| compound | symmetry | case | functional | remark | result |
|---|---|---|---|---|---|
| vacant S site near the amorphous Al<sub>2</sub>O<sub>3</sub>/monolayer MoS<sub>2</sub> interface | - | 1.5 Å into the monolayer MoS2 from interface 2, at a site bonded to 3 Mo, Fermi level at the VBM of monolayer MoS2, against orthorhombic S8 | r²SCAN+rVV10 | one site in one model; a nearby site is lower; a lower state of another sort isn't counted; a broken-symmetry spin state; not checked against measurements | formation energy (q = -1) 4.33 eV |
| Si–O bond cleavage in SiF<sub>3</sub>-OB(OH)<sub>3</sub>⁻ (borosilicate glass cluster model) by HF in aqueous solution | - | 3 additional explicit water molecules, 1 M etchant, associative mechanism | LC-ωPBE-D3(BJ)/SMD//B3LYP-D4 | this method missed its lab check; the change with temperature is unreliable | per-bond log10 TST rate (rate in s⁻¹) for 1 M etchant at T = 80 °C 8.0 |
| an interstitial O2 molecule in amorphous In-Ga-Zn oxide (In:Ga:Zn = 1:4:1) | - | charge 0, as a triplet O2 molecule, with O bonded to Zn at 2.37 Å, and O bonded to Zn at 2.50 Å | r²SCAN | a learned potential made the glass | O–O bond length 1.213 Å; ω<sub>max</sub> of the defect (harmonic, host fixed) 1515 1/cm; average net Bader charge on that O -0.07 e |
| a single Cu adatom on Cu(111) with Zr in a quarter of its top layer | - | - | transition-state theory on RPBE with r²SCAN+rVV10's prefactor | not checked against measurements; the added element's arrangement is assumed; the prefactor is assumed, and may be tenfold off | k<sub>ex</sub> per path, adatom ↔ surface atom (T = 25 °C) 11000 s⁻¹; k<sub>ex</sub> per path, adatom ↔ surface atom (T = 100 °C) 620000 s⁻¹; k<sub>ex</sub> per path, adatom ↔ surface atom (T = 250 °C) 6.1e+07 s⁻¹; k<sub>ex</sub> per path, adatom ↔ surface atom (T = 400 °C) 7.7e+08 s⁻¹ |
| oxygen vacancy in amorphous In–Ga–O (In:Ga = 3:1) | - | sample #6, 180 atoms | r²SCAN + transition-state theory | a learned potential made the glass; not checked against measurements; corrected for the glass's own relaxation | activation energy E<sub>a</sub> for diffusion of the defect with charge +2 between 100 and 400 °C 1.25 eV; log10 of the diffusion pre-exponential factor D<sub>0</sub> in cm²/s, charge state +2, 100 to 400 °C -0.6 |
| benzene adsorbed on bare Rh(111) | - | coverage 1.01 × 10¹⁴ cm⁻², molecular state | rev-vdW-DF2 | - | shortest adsorbate–surface C–Rh distance 2.18 Å |
| missing O atom with H added, near the boundary of amorphous SiO<sub>2</sub> on amorphous InGaZnO<sub>4</sub> | - | within non-crystalline InGaZnO<sub>4</sub>, 6.4 Å from interface no. 1 | HSE | one site in one model; a nearby site is lower; a lower state of another sort isn't counted; a lower structure may be missing; the passivant doesn't stay bonded at the defect; includes a wider rearrangement of the stack; an unsure charge correction; not checked against measurements | hydrogen binding energy with respect to interstitial H 6.0 Å into amorphous InGaZnO<sub>4</sub> (positive = bound), Fermi level at the valence-band maximum of amorphous InGaZnO<sub>4</sub> 0.81 eV; H dissociation energy to interstitial H 6.0 Å into a-InGaZnO<sub>4</sub>, E<sub>F</sub> at the CBM of a-InGaZnO<sub>4</sub> 0.81 eV |
| F on O's site in amorphous In-Ga-Zn oxide (In:Ga:Zn = 2:3:1) | - | at an O site originally bonded to Ga at 1.86 Å, In at 2.05 Å, Ga at 2.23 Å, Fermi level at the conduction band minimum, against ½F2 and ½O2 | r²SCAN | a learned potential made the glass; not checked against measurements; one site in one model; may include the glass's own relaxation | defect formation energy, q = +1 -0.86 eV; defect formation energy, q = -1 -0.14 eV |
| atomic H adsorbed on Al-terminated θ-CuAl2(001) precovered with 2.7 (Cp) per nm² | - | 1.83 nm² cell | rev-vdW-DF2 | - | shortest H-Al distance (adsorbate H, surface Al) 1.75 Å |
| NaCl-type SrO–BaO superlattice with (001) orientation | - | repeat unit of 2 then 1 cation planes, zero applied stress, space group I4/mmm, axes a ≤ b of the pseudocubic cell | r²SCAN+rVV10 | this method missed its lab check | soft-mode frequency ω<sub>s</sub> in the a direction 155 1/cm; polar soft-mode frequency ω<sub>SM</sub> along b 155 1/cm; frequency of the soft mode polarized along c 117 1/cm; soft-mode fraction of the ionic dielectric constant along a 0.83; relative weight of the soft mode in the phonon part of the permittivity (E ∥ b) 0.83; fraction of the c-axis ionic permittivity due to the soft mode 0.85 |
| Br + Sb system (two neutral atoms in free space) | - | lowest-energy state found, zero impact parameter, as a function of c.m. collision energy | scalar-relativistic r²SCAN | not checked against measurements | minimum interatomic separation R<sub>min</sub> in a collision at 1 eV 1.949 Å; minimum interatomic separation R<sub>min</sub> in a collision at 3 eV 1.870 Å; minimum interatomic separation R<sub>min</sub> in a collision at 10 eV 1.701 Å; minimum interatomic separation R<sub>min</sub> in a collision at 30 eV 1.476 Å; minimum interatomic separation R<sub>min</sub> in a collision at 100 eV 1.180 Å; minimum interatomic separation R<sub>min</sub> in a collision at 300 eV 0.923 Å |
| Zr<sub>4</sub>Al<sub>3</sub> | #191 | stoichiometric composition | r²SCAN + transition-state theory with r²SCAN vibrations | this method missed its lab check on diffusion in compounds; leaves out a mechanism that could be faster; a lower path may exist | activation energy for net-transport (non-tracer) diffusion of whole formula units along the c axis at 300 °C 5.43 eV; log10[D<sub>f</sub>.u. (cm² s⁻¹)] for net mass transport, not tracer diffusion, at 100 °C, ∥ c -71.1; log10[D<sub>f</sub>.u. (cm² s⁻¹)] for net mass transport, not tracer diffusion, at 300 °C, ∥ c -45.5; log10[D<sub>f</sub>.u. (cm² s⁻¹)] for net mass transport, not tracer diffusion, at 400 °C, ∥ c -38.4; D<sub>0</sub> for net transport of whole formula units (not tracer), ∥ c 200 cm²/s; ΔV* of the net-transport diffusivity of whole formula units (not tracer), along c 0.46 atomic volumes |